First-principles data

formula & space group & functional & remark & highest zone-center phonon frequency [cm-1] \\
\hline
monoclinic LaAg₂InF₈ & P2/m, monoclinic & r²SCAN & has imaginary modes; without LO-TO splitting & 434 \\